## Cr at the Σ9 (221)[1-10] symmetric tilt grain boundary in bcc Mo, substituting on the most compressed Mo site, one solute atom per 0.89 nm²
r2SCAN results
remark: this method missed its lab check
segregation energy from a substitutional site in bulk Mo (negative if bound): -0.91 eV

## Cu at the coincidence interface of Mo(110) with two sheets of graphene, one solute atom per 1.12 nm², matched at 16:22 surface cells, rotated by 6.2°, graphene strained by -0.1% and -2.6%
rev-vdW-DF2 results
remark: not checked against measurements; an idealized interface, with no sites tried inside the graphene
segregation energy from a substitutional site in bulk Mo (negative if bound) (most stable site): -0.93 eV

## Ni segregated to the coincidence interface between Mo(110) and body-centered cubic Ta(110), one solute atom per 0.63 nm², matched at 9:8 surface cells, rotated by 19.5°, Ta strained by 1.1% and 1.1%
RPBE results
remark: not checked against measurements; an idealized interface, with no sites tried inside the Ta; an atom of the conductor has entered the other material
segregation energy from a substitutional site in bulk Mo (negative if bound) (most stable site): -1.17 eV

## Co at the Mo(110)/TiN(111) coincidence interface with N-terminated TiN, one solute atom per 0.98 nm², matched at 14:13 surface cells, rotated by 0.8°, TiN strained by 0.2% and -2.7%
r2SCAN results
remark: not checked against measurements; an idealized interface, with no sites tried inside the TiN
segregation energy from a substitutional site in bulk Mo (negative if bound) (most stable site): -0.29 eV

## Ta at the coincidence interface of Mo(110) with Ti(0001), substituting on the most compressed Mo site, one solute atom per 1.05 nm², matched at 15:14 surface cells, rotated by 0.4°, Ti strained by 1.4% and -0.6%
r2SCAN results
remark: not checked against measurements; an idealized interface, with no sites tried inside the Ti; the partner has distorted
segregation energy from a substitutional site in bulk Mo (negative if bound): 0.12 eV

## Ge at the Mo(110)/α-quartz SiO2(0001) coincidence interface with O-terminated SiO2, one solute atom per 1.19 nm², matched at 17:6 surface cells, rotated by 4.7°, SiO2 strained by -0.9% and -4.3%
PBEsol results
remark: not checked against measurements; an idealized interface, with no sites tried inside the SiO2; the partner has distorted
segregation energy from a substitutional site in bulk Mo (negative if bound) (most stable site): -0.97 eV

## P at the coincidence boundary between Mo (110) and hexagonal wurtzite AlN (000-1) terminated by N, one solute atom per 0.84 nm², matched at 6:5 surface cells, rotated by 19.5°, AlN strained by 1.4% and -0.6%
RPBE results
remark: not checked against measurements; an idealized interface, with no sites tried inside the AlN
segregation energy from a substitutional site in bulk Mo (negative if bound) (most stable site): -1.53 eV

## Zr segregant at the coincidence interface between Mo(110) and β-Si3N4(0001), substituting on the most open Mo site, one solute atom per 1.05 nm², matched at 15:2 surface cells, rotated by 19.5°, Si3N4 strained by 3.6% and 1.5%
r2SCAN results
remark: not checked against measurements; an idealized interface, with no sites tried inside the Si3N4
segregation energy from a substitutional site in bulk Mo (negative if bound): -1.54 eV

## Pd at the coincidence-site interface formed by joining Mo(110) to Ru(0001), one solute atom per 1.05 nm², matched at 15:16 surface cells, rotated by 24.7°, Ru strained by 3% and 0.9%
RPBE results
remark: not checked against measurements; an idealized interface, with no sites tried inside the Ru
segregation energy from a substitutional site in bulk Mo (negative if bound) (most stable site): -0.67 eV